1. corundum (Al2O3), defect pair of a Ca-for-Al substitution and a Zr-for-Al substitution, charge +2, spin 1, about C1 symmetry, nucleus: Al with 6 O at 1.79 to 2.16 Å, 2.16 Å from the atom with the most spin: DD-PBE0 on HSE06 geometries (remark: the isotropic part lacks core polarization) a_iso(²⁷Al) -13.6 MHz, ²⁷Al anisotropic hyperfine constant b (A∥ = a + 2b) 0.33 MHz